compound  symmetry  method  remark  magnetic moment [μB per atom]
MgCoGa  Imma  r²SCAN  -  0.46
Tl2Rh3S2  R-3m  r²SCAN  -  0.00
SnTi12Sb3  Pmmm  r²SCAN  -  0.68
Pd2CaAs  Pnma  r²SCAN  -  0.00
Hg2Sb3  P-31m  r2SCAN+rVV10  -  0.00
Ti4CaSr3O12  C2  r²SCAN  -  0.00
Nb18Ti5MnO36  P3  r2SCAN+U  the magnetic order is undecided  0.05
AgCu4Zr  F-43m  r2SCAN+rVV10  -  0.00
Eu4CaO5  I4/m  r²SCAN  -  2.80
Ga4ZnIr5  P4/mmm  r²SCAN  -  0.00
Os2K3O8  C2/m  r²SCAN  the magnetic order is undecided  0.00
Ga24AuB7N32  P1  r²SCAN  the magnetic order is undecided  0.03
MnTe7Se8O32  P1  r²SCAN  the magnetic order is undecided  0.06
HfSeI  Pmmn  r²SCAN  -  0.00
KCa8Mn15Sb16  Cm  r2SCAN+rVV10  the magnetic order is undecided  0.13
CuAl31O48  R3  r²SCAN  the magnetic order is undecided  0.03